formula; space group; system; theory; remark; result
V_O + N near the interface of amorphous Al2O3 on beta-Ga2O3(-201); -; in the amorphous Al2O3, 0.7 Å away from interface 2; HISS; "one site in one model; the same calculation in HSE06 missed its lab check"; "transition level above valence band of β-Ga2O3 (+1/0) 2.75 eV; transition level above valence band of β-Ga2O3 (0/-1) 2.95 eV"
zincblende SiC; -; point defect Rh_Si, 3C polytype, charge -1, spin 1, about Cs symmetry, nucleus: C with 3 Si at 1.84 to 1.87 Å and 1 Rh at 2.02 Å, 2.02 Å from the atom with the most spin, the lower in isotropic coupling's size of 2 such; PBEsol on HSE06 geometries; the ground state is unsure; "isotropic ¹³C hyperfine coupling a -0.03 MHz; axial ¹³C hyperfine coupling b (A∥ = a + 2b) 3.15 MHz; net spin on the atom (in its Voronoi cell) 0.082 electrons"
cubic ordered Mg0.125Zn0.875Se; F-43m; point defect B_Mg, ordered alloy, under the most favorable growth conditions for the defect, Δμ_B = -0.17 eV and Δμ_Mg = -2.64 eV relative to the elemental phases; r2SCAN with HSE06 band edges; not checked against measurements; "formation energy with Fermi level at valence band top (charge +1) -0.20 eV; formation energy with Fermi level at valence band top (charge -1) 5.02 eV; formation energy with Fermi level in mid gap 1.04 eV"
Au/Ag(111) (single adatom, 3% biaxial compression); -; -; PBEsol; not checked against measurements; hopping diffusion barrier in the easiest direction 0.063 eV
nitrogen dangling bond with three Ga neighbours plus an added F atom, near the interface of SiO2 grown on the polar faces of Al0.25Ga0.75N; -; interface 2 (SiO2 on N-polar Al0.25Ga0.75N(000-1)), 1.1 Å into the Al0.25Ga0.75N; HSE06; "one site in one model; the passivant also bonds to other atoms"; "net spin moment (charge state +1) 1 μB; length of the F atom's shortest bond, to N (charge state +1) 1.366 Å; intrinsic atomic orbital (IAO) charge of the F atom (charge state +1) -0.08 e; largest Hirshfeld spin of one atom, on N (charge state +1) 0.70 μB"
RuAl; Pm-3m; randomly placed P atoms on Al sites, 11.8 per 100 lattice sites, or 24% of the Al sites; r2SCAN on PBEsol geometries; -; density of states at the Fermi level 0.45 states/(eV atom)
reaction Sc(N(CH3)2)3* → Sc(N(CH3)2)2* + N(CH3)2* on Sc/Si-terminated ScSi(010) (axes c < a < b); -; -; harmonic transition-state theory on RPBE//rev-vdW-DF2; -; "log10 of the forward rate constant in s⁻¹ (200 °C) 4.6; log10 of the forward rate constant in s⁻¹ (300 °C) 6.1; log10 of the forward rate constant in s⁻¹ (400 °C) 7.1; log10 of the backward rate constant in s⁻¹ (300 °C, per site at unit coverages) 10.9; log10 of the reaction probability per collision from the gas (300 °C) 0.0"
hydrogen transfer to the surface (Si3H8* → SiH3SiHSiH3* + H*) on Si-terminated NiSi2(111) with an initial Si adatom density of 15.6 nm⁻²; -; cell cross-section 1.15 nm^2; harmonic transition-state theory on RPBE//rev-vdW-DF2; -; log10 of the reaction probability per collision from the gas (300 °C) -12.6
gas-phase dissociation Co(MeCp)(chd) → Co(chd) + MeCp; -; chd: 1,3-cyclohexadiene; PBE0-D3(BJ)//ωB97X-D3(BJ); "not checked against measurements; the double hybrid and the other functionals disagree; a ground state's spin is unsure"; bond dissociation energy at 0 K 3.96 eV
monoclinic HfO2; P21/c; S on O's site next to a vacancy of O, on the O site with 3 Hf neighbours at a mean 2.08 Å and the O site with 3 Hf neighbours at a mean 2.08 Å, net spin 1 μB at charge -1 and 0 μB at charge -2; r2SCAN + one-dimensional multiphonon theory with HSE06 coupling; "it has rearranged away from the named sites; one charge is never the lowest (negative U); such values missed their lab check badly, and real capture can be far faster"; direct multiphonon capture cross-section at 300 K (electron capture at charge -1) 7.6e-20 cm²
ordered In0.5Ga0.5As; -; In knock-on, near-[100] kick (about 3° off) in CuAu-ordered zinc blende, 144-atom cell, T = 0 K, struck atom bonded to 4 As, 56° from the nearest bond, line passing 1.9 Å from the As atom 4.5 Å ahead; r2SCAN molecular dynamics; -; "greatest kinetic energy of any other atom (after a recoil of 6.91 eV) 0.6 eV; greatest kinetic energy of any other atom (after a recoil of 8.29 eV) 0.8 eV; greatest kinetic energy of any other atom (after a recoil of 9.95 eV) 0.9 eV; greatest kinetic energy of any other atom (after a recoil of 11.9 eV) 0.8 eV; greatest kinetic energy of any other atom (after a recoil of 14.3 eV) 1.7 eV; greatest kinetic energy of any other atom (after a recoil of 17.2 eV) 3.5 eV"
O2 adsorbed on Ru(10-15) precovered with 2,3-dimethylbutadiene at 1.2 molecules per nm²; -; 1.69 nm² cell, dmbd: 2,3-dimethylbutadiene; optB88-vdW//rev-vdW-DF2; "the same calculation in rev-vdW-DF2 missed its lab check on clean surfaces; an adsorbed state may be short-lived; it may split as it lands"; adsorption energy (negative if bound) -2.96 eV
clean Al(111) single-crystal surface; -; ordered monolayer of the phosphonic acid C8H19O3P (R-PO(OH)2 → RPO3H* + ½ H2, R = octyl), packing density 4.15 molecules/nm², 2 per supercell; r2SCAN+rVV10 on rev-vdW-DF2 geometries; "this kind of calculation missed its lab check; such changes were mostly too negative; a thicker slab binds a little more weakly"; change in work function on coating -1.90 eV
amorphous phase of In-Ga-Zn-O with 2:3:1 cation stoichiometry; -; O atom (bonded to 3 Ga and 1 Zn at 1.87 to 2.29 Å), pristine structure from quench run 7; r2SCAN; "such values missed their lab check; a learned potential made the glass"; "quadrupole coupling C_Q of ¹⁷O 2.39 MHz; field-gradient asymmetry η 0.78"
amorphous phase of In-Ga-Zn-O with 2:1:3 cation stoichiometry; -; "In atom (bonded to 5 O; to 6 O without the defect; 2.54 Å from the defect) at an O vacancy (charge 0; the missing O was bonded to 3 In and 1 Zn; nearest metals In at 1.9 Å, Zn at 2.3 Å, In at 2.4 Å, In at 2.5 Å and Zn at 2.8 Å)"; r2SCAN; "such values missed their lab check, which had only other elements; a learned potential made the glass; it may ionize in a larger cell"; "quadrupole coupling C_Q of ¹¹⁵In 239 MHz; field-gradient asymmetry η 0.63"
the reaction CH3CH2CH* → CH3CH2C* + H* on Ir(100); -; -; optB88-vdW//rev-vdW-DF2; the same calculation in rev-vdW-DF2 missed its lab check; activation barrier from the adsorbed reactant 0.24 eV
gas-phase dissociative electron attachment e⁻ + ScCl3(PMe3) → ScCl2(PMe3) + Cl⁻; -; -; PBE0-D3(BJ)//ωB97X-D3(BJ); not checked against measurements; thermochemical threshold energy at 0 K 1.86 eV
hydrogen-terminated germanium (111) with one Ge-H bond per top-layer atom; -; "etch step (*Ge)2GeF2 + H2O(g) → (*Ge)GeF2(OH) + *GeH (H2O breaking the Ge-Ge back bond; once the site has reacted with 1 HF), supercell cross-section 1.25 nm²"; HSE06-D3(BJ)//r2SCAN+rVV10 with a ωB97M-V cluster correction; not checked against measurements; "adsorption energy before reaction (negative if bound) -0.33 eV; reaction energy (from the separated reactants to the product) 0.15 eV"
gaseous TiCl3(hfac); -; name: trichloro(hexafluoroacetylacetonato)titanium; r2SCAN-D4//ωB97X-D3(BJ); not checked against measurements; "vertical ionization energy 10.07 eV; adiabatic ionization energy 9.79 eV; vertical electron affinity 2.59 eV; adiabatic electron affinity 2.61 eV; anion vertical detachment energy 3.05 eV"
CH3OH* → CH3* + OH* on the Si-terminated ZrSi2(021) surface (c < a < b); -; -; harmonic transition-state theory on rev-vdW-DF2; "this method missed its lab check on barriers; a lower path, on which other bonds change too, may exist"; "log10 of the forward rate constant in s⁻¹ (200 °C) 0.1; log10 of the forward rate constant in s⁻¹ (300 °C) 2.5; log10 of the forward rate constant in s⁻¹ (400 °C) 4.2; log10 of the backward rate constant in s⁻¹ (300 °C, per site at unit coverages) -17.2; log10 of the reaction probability per collision from the gas (300 °C) -7.6"
OsAl; Pm-3m; Fe migration by the vacancy mechanism, on Al's site, paired with a vacancy of Al; RPBE on r2SCAN geometries; the same calculation in r2SCAN missed its lab check; activation energy of diffusion at a fixed vacancy concentration 4.09 eV
hydroxylated (0001) surface of α-Al2O3 at a bridging OH coverage of 15.3 nm⁻²; -; "band of the rock of CH3 bonded to Si (mixed with the antisymmetric Si-C stretch of CH3 bonded to Si; the 3rd highest in wavenumber of 3 such; 2 modes per cell) at the reacting site before the step O-SiMe3* + AlMe3 → O-AlMe2* + SiMe4 (earlier: SiMe3(NMe2) binds at O-H and loses NMe2 as HNMe2), supercell cross-section 1.4 nm²"; rev-vdW-DF2; not checked against measurements; infrared intensity (per cell, field normal to the surface) 20 km/mol
GeCl3(CF3COCHCOCF3) + e⁻ → GeCl3 + [CF3COCHCOCF3]⁺ (rearranged) + 2 e⁻, gas phase; -; hfac: hexafluoroacetylacetonato; PBE0-D3(BJ)//ωB97X-D3(BJ); not checked against measurements; thermochemical threshold energy at 0 K 12.84 eV
second transition state in the aqueous cleavage of the Si-N bond of Si(NHSiH3)2(NH2)-NHSiH3 (a cluster model of silicon nitride) by F⁻ with NH4⁺; -; "3 further explicit waters, etchant at 1 mol/L, its parts already together, associative path; at this point: H transfer"; B3LYP-D4/C-PCM; -; "Si-N distance (bond to the leaving group) 1.774 Å; magnitude of the imaginary frequency 784 cm-1"
CH4 adsorbed on the bare (111) facet of Au; -; adsorbed as the whole molecule, 0.86 per square nanometre; r2SCAN+rVV10; the real surface's reconstruction is left out; "net Bader charge on the adsorbate -0.01 e; work function change on adsorption -0.09 eV"
amorphous In-Ga-Zn oxide (In:Ga:Zn = 3:2:1); -; "14 O atoms (those within 4 Å of the defect) at an O vacancy (charge +2; the missing O was bonded to 2 In, 1 Ga and 1 Zn; nearest metals In at 2.3 Å, In at 2.3 Å, Ga at 2.3 Å, Zn at 2.4 Å and Ga at 3.6 Å)"; r2SCAN; "not checked against measurements; a learned potential made the glass; includes a lasting rearrangement of the glass; without the cell's charged background, about 0.2 eV higher per unit of positive charge"; mean initial-state O 1s binding-energy shift (relative to the same atoms without the defect) 0.25 eV
amorphous Ga-Zn oxide (Ga:Zn = 1:2); -; Zn atom (bonded to 4 O at 1.85 to 2.08 Å), defect-free, quenched sample 7; r2SCAN; "such values missed their lab check; a learned potential made the glass"; "quadrupole coupling C_Q of ⁶⁷Zn 29.7 MHz; field-gradient asymmetry η 0.78"
hydroxyl-terminated wurtzite ZnO(0001) with bridging OH at a surface density of 5.6 nm⁻²; -; "O atom (in C2H7GaNO; bonded to H and Ga) of the adsorbed product of the step O-Ga(NMe2)2* + H2O → O-Ga(NMe2)(OH)* + HNMe2 (earlier: Ga(NMe2)3 monomer binds at O-H and loses NMe2 as HNMe2), coverage 0.92 × 10¹⁴ cm⁻²"; PBEsol ΔSCF on r2SCAN+rVV10 geometries; "its lab check passed, but had no case like this; the slab has an unscreened polarization field; the slab's own field lowers the top's lines by roughly 0.2 eV against the substrate's; the product may have lower forms"; "core-level O 1s binding energy (from the vacuum level of the adsorbate-free surface, calibrated to one measured line) 534.45 eV; core-level O 1s binding-energy shift (relative to the substrate's own line) 0.92 eV"
(101)-oriented alpha-cristobalite SiO2 with 4.9 Q3 Si-OH surface sites per nm²; -; "band of the rock of CH3 bonded to C (mixed with the rock of CH2 bonded to C and Ru; the higher in wavenumber of 2 such; one mode per cell) at the reacting site after the step O-H* + Ru(EtCp)(dmpd) → O-Ru(dmpd)* + EtCpH (dmpd = 2,4-dimethylpentadienyl), supercell cross-section 1.6 nm²"; PBEsol; "such values missed their lab check in r2SCAN+rVV10; the product may have lower forms"; harmonic wavenumber 1038 cm-1
amorphous In-Ga-Zn oxide (In:Ga:Zn = 4:2:3); -; "In atom (bonded to 5 O; 3.46 Å from the defect) at an O vacancy (charge 0; the missing O was bonded to 2 In and 1 Zn; nearest metals In at 1.8 Å, Zn at 2.0 Å, In at 2.1 Å, In at 3.5 Å and Ga at 3.5 Å)"; r2SCAN; "such values missed their lab check, which had only other elements; a learned potential made the glass"; "quadrupole coupling C_Q of ¹¹⁵In 262 MHz; field-gradient asymmetry η 0.71"
product complex of the gas-phase protolysis TaCp(CO)4 + PH3 → Ta(PH2)(CO)4 + CpH; -; spin singlet; PW6B95-D3(BJ)//ωB97X-D3(BJ); not checked against measurements; enthalpy at 298 K relative to the separated reactants 83.9 kJ/mol
transition state of the gas-phase oxygen transfer Rh(hfac)(CO) + N2O → RhO(hfac)(CO) + N2; -; "singlet path; hfac: hexafluoroacetylacetonate"; ωB97X-D3(BJ); -; "magnitude of the imaginary frequency 784 cm-1; Rh-N distance (additional bond between the two reactants) 2.97 Å; Rh-N Mayer bond order (additional bond between the two reactants) 0.15; total Hirshfeld charge on the first reactant's atoms -0.03 e"